First-principles data

| crystal | symmetry | case | theory | remark | result |
|---|---|---|---|---|---|
| IrSn | P-3m1, No. 164 | Si_Sn center, 1 in 18 | PBEsol | - | DOS near EF (about ±0.4 eV) 0.398 states/eV per atom |
| Sr2MgAu4Ge3 | P-4m2, No. 115 | v_Au^0 center (site 3 of 3), 30-atom cell | r²SCAN | - | DOS near EF (about ±0.4 eV) 0.402 states/eV per atom |
| Ti3Nb3Ir2 | Pmm2, No. 25 | v_Ir^0 center (site 1 of 2), 32-atom cell | BEEF-vdW | - | DOS near EF (about ±0.4 eV) 0.985 states/eV per atom |
| HfTiN | P3m1, No. 156 | C_N center, 1 in 9 | r²SCAN-L | - | DOS near EF (about ±0.4 eV) 0.738 states/eV per atom |
| TiMoSiC3 | P3m1, No. 156 | Mo_Ti^0 center (site 1 of 2), 48-atom cell | r²SCAN | - | DOS near EF (about ±0.4 eV) 0.337 states/eV per atom |
| Mo3Zn | Pm-3n, No. 223 | Al_Zn center, 1 in 8 | r²SCAN | - | DOS near EF (about ±0.4 eV) 0.626 states/eV per atom |
| TiTa5Al2C4 | P3m1, No. 156 | - | HSE12 | - | DOS near EF (about ±0.4 eV) 0.188 states/eV per atom |
| La4BiTe7 | P-4m2, No. 115 | v_Te^0 center (site 1 of 5), 24-atom cell | r²SCAN+SOC | - | DOS near EF (about ±0.4 eV) 0.244 states/eV per atom |
| Fe3Pt4PdNi4 | Pm | - | HSE12s | doubtful: the cells may be in different spin or electronic states, so their differences needn't come from the stated change | DOS near EF (about ±0.4 eV) 0.273 states/eV per atom; spin polarization near EF -31.73 %; largest atomic spin magnetic moment 3.815 μ_B |
| ScSbSeTe2 | C2/m, No. 12 | v_Te^0 center (next to 3 Sb), 30-atom cell | rev-vdW-DF2 | - | DOS near EF (about ±0.4 eV) 0.228 states/eV per atom |
| Nb5Te4 | I4/m, No. 87 | Re_Nb center (12-fold site), 1 in 25 | HISS | - | DOS near EF (about ±0.4 eV) 0.271 states/eV per atom |
| Y2Zn4GaAl3 | P-4m2, No. 115 | Ga_Al^0 center (4-fold site), 30-atom cell | r²SCAN+SOC | - | DOS near EF (about ±0.4 eV) 0.259 states/eV per atom |
| Cu2Al3 | P-3m1 | Co substituting for Cu, 1 in 12 | LDA | - | DOS near EF (about ±0.4 eV) 0.269 states/eV per atom |
| Sr2Pd4GeBi3 | P-4m2 | neutral Pd-on-Bi antisite (5-fold site), 30-atom cell | r²SCAN+SOC | - | DOS near EF (about ±0.4 eV) 0.523 states/eV per atom |
| PuPt2 | Fd-3m, No. 227 | Pt_Pu^0 center, 24-atom cell | PBEsol | - | DOS near EF (about ±0.4 eV) 2.143 states/eV per atom; spin polarization near EF 76.74 %; total magnetic moment per cell 35.23 μ_B; largest atomic spin magnetic moment 4.931 μ_B |
| La4GeTe3 | Cmmm | Se substituting for Te (site 2 of 2), 1 in 12 | r²SCAN | - | DOS near EF (about ±0.4 eV) 0.447 states/eV per atom |
| Nb3Co | Pm-3n, No. 223 | - | PBEsol | - | DOS near EF (about ±0.4 eV) 1.045 states/eV per atom |
| Ti3NbN | Pm-3m, No. 221 | Nb_i^0 center, 35-atom cell | TM | - | DOS near EF (about ±0.4 eV) 0.790 states/eV per atom |
| PtIn6 | P4/mmm, No. 123 | v_Pt^0 center, 28-atom cell | HSE03 | - | DOS near EF (about ±0.4 eV) 0.427 states/eV per atom |
| ordered V3W0.5Mo0.5 | P4/mmm, No. 123 | Va_V^0 center (site 2 of 3), 32-atom cell | r²SCAN | - | DOS near EF (about ±0.4 eV) 1.309 states/eV per atom |
| Ca3La5 | P4/mmm, No. 123 | v_La^0 center (site 1 of 3), 32-atom cell | PBEsol | - | DOS near EF (about ±0.4 eV) 1.433 states/eV per atom |
| Sb3Te2 | R-3m, No. 166 | v_Sb^0 center (6-fold site), 65-atom cell | LDA | - | DOS near EF (about ±0.4 eV) 0.592 states/eV per atom |
| Mo6GaSi | Pm-3, No. 200 | Al_Si center, 1 in 4 | r²SCAN | - | DOS near EF (about ±0.4 eV) 0.449 states/eV per atom |
| BaMg5Al2 | Immm, No. 71 | - | r²SCAN+D3(BJ)-ATM | - | DOS near EF (about ±0.4 eV) 0.393 states/eV per atom |
| ZrNb3C2N2 | P4/mmm, No. 123 | Hf_Zr center, 1 in 4 | r²SCAN | - | DOS near EF (about ±0.4 eV) 0.380 states/eV per atom |
| 2H-Ag | - | Li_Ag center, 1 in 36 | rev-vdW-DF2 | - | DOS near EF (about ±0.4 eV) 0.281 states/eV per atom |
| Ge2Si5C5 | P3m1, No. 156 | Si_i^0 center, 48-atom cell | optPBE-vdW | - | DOS near EF (about ±0.4 eV) 0.100 states/eV per atom |
| WMo2O6 | P42/mnm, No. 136 | - | HSE06 | - | DOS near EF (about ±0.4 eV) 0.249 states/eV per atom |
| TiAuIn2 | P4/mmm, No. 123 | Cd_In center, 1 in 16 | PBEsol | - | DOS near EF (about ±0.4 eV) 0.563 states/eV per atom |
| SrCu2O3 | Cmmm, No. 65 | Ni_Cu center, 1 in 12 | r²SCAN | doubtful | DOS near EF (about ±0.4 eV) 0.210 states/eV per atom; total magnetic moment per cell 0.899 μ_B; largest atomic spin magnetic moment 0.506 μ_B |
| Ti2Nb3Ta2C7 | Cm | neutral C vacancy (site 3 of 7), 42-atom cell | HSE06 | - | DOS near EF (about ±0.4 eV) 0.262 states/eV per atom |
| NiCu5Al4 | Cm, No. 8 | Al_Cu^0 center (next to 6 Al, 4 Cu and 2 Ni), 30-atom cell | TM | - | DOS near EF (about ±0.4 eV) 0.293 states/eV per atom |